Calculated properties

1. Mg2Y2Pd8SnPb3 (Cm): r²SCAN mean distance from Sn to its 14 nearest neighbours 3.049 Å, mean distance from Pb to its 14 nearest neighbours 3.114 Å